| formula | symmetry | theory | total magnetic moment per atom [Bohr magnetons per atom] |
|---|---|---|---|
| Cl3 F3 Mo1 O2 Te1 | Cm, monoclinic | r2SCAN+rVV10 | 0.0 |